First-principles data

W4Ta5 in P-3m1, #164; r2SCAN meta-GGA (remark: doubtful: it includes the strain energy of another functional's geometry); ΔHf -0.1 eV/atom
Pt6Co2FeMn in P21/m, #11; HSE06 hybrid DFT (remark: not the ground state; doubtful: it includes the strain energy of another functional's geometry); ΔHf -0.5 eV/atom
CsNa2BiSe4 in I-42m; DFT (PBEsol); ΔHf -0.7 eV/atom
SbPSe in P4/nmm, #129; HSE06 hybrid DFT (remark: doubtful: it relaxed to a cell whose proportions differ from the given one's by over 8%); ΔHf 0.2 eV/atom
PbGe3 in P-4m2, #115; r2SCAN meta-GGA; ΔHf 0.2 eV/atom
Pd6ScSb in P4/mmm, #123; BLYP (remark: doubtful: it includes the strain energy of another functional's geometry); ΔHf -0.5 eV/atom
Bi4Se3Te3 in R3m, #160; rev-vdW-DF2; ΔHf -0.3 eV/atom
Zn2CaCs2S4 in C2/m, #12; DFT-LDA; ΔHf -1.6 eV/atom
Pt6GeSi2 in Cmcm, #63; SCAN (remark: doubtful: it includes the strain energy of another functional's geometry); ΔHf -0.8 eV/atom
Cu6BaAs2 in P4/mmm, #123; DFT (PBEsol); ΔHf -0.3 eV/atom
Pt13Cr3 in Amm2, #38; PET-OMat-S (machine-learned potential) (remark: not the ground state); ΔHf -0.2 eV/atom
Y2TaNbSi2 in P-4m2; r2SCAN meta-GGA; ΔHf -0.7 eV/atom
AlGaS3 in Cmc21, #36; DFT-LDA (remark: doubtful: it includes the strain energy of another functional's geometry); ΔHf -1.0 eV/atom
Nb6MoPd in Cmmm; rVV10 (remark: doubtful: it includes the strain energy of another functional's geometry); ΔHf -0.1 eV/atom
Al2Cd3Sr in P6/mmm, #191; r2SCAN meta-GGA; ΔHf -0.1 eV/atom
RuPd2NiSi4 in Pm; AM05 (remark: doubtful: it includes the strain energy of another functional's geometry); ΔHf -0.6 eV/atom